Simulation summary

Compound	Symmetry	Theory	Result
GaAl3N4	Cm, no. 8	DFT (r2SCAN)	rms displacement along one axis at 298 K (Ga) 0.056 Å; rms displacement along one axis at 298 K (Al) 0.056 Å; rms displacement along one axis at 298 K (N) 0.059 Å
CdZnS2	Pmc21, no. 26	DFT (r2SCAN)	rms displacement along one axis at 298 K (Cd) 0.120 Å; rms displacement along one axis at 298 K (Zn) 0.112 Å; rms displacement along one axis at 298 K (S) 0.102 Å
ScVSbO6	C2/c, no. 15	r2SCAN+U	rms displacement along one axis at 298 K (Sc) 0.070 Å; rms displacement along one axis at 298 K (V) 0.064 Å; rms displacement along one axis at 298 K (Sb) 0.058 Å; rms displacement along one axis at 298 K (O) 0.072 Å
NaCuO	I4/mmm, no. 139	DFT (r2SCAN)	rms displacement along one axis at 298 K (Na) 0.113 Å; rms displacement along one axis at 298 K (Cu) 0.106 Å; rms displacement along one axis at 298 K (O) 0.101 Å
AgZnF4	P21/c, no. 14	DFT (r2SCAN)	rms displacement along one axis at 298 K (Ag) 0.103 Å; rms displacement along one axis at 298 K (Zn) 0.096 Å; rms displacement along one axis at 298 K (F) 0.129 Å
Hf5Al2C3	R-3m	DFT (r2SCAN)	rms displacement along one axis at 298 K (Hf) 0.052 Å; rms displacement along one axis at 298 K (Al) 0.103 Å; rms displacement along one axis at 298 K (C) 0.061 Å
MnIn2TiO6	R3, no. 146	r2SCAN+U	rms displacement along one axis at 298 K (Mn) 0.078 Å; rms displacement along one axis at 298 K (In) 0.068 Å; rms displacement along one axis at 298 K (Ti) 0.066 Å; rms displacement along one axis at 298 K (O) 0.078 Å
K4U3MoO12	I4/mmm, no. 139	r2SCAN+U	rms displacement along one axis at 298 K (K) 0.116 Å; rms displacement along one axis at 298 K (U) 0.051 Å; rms displacement along one axis at 298 K (Mo) 0.059 Å; rms displacement along one axis at 298 K (O) 0.115 Å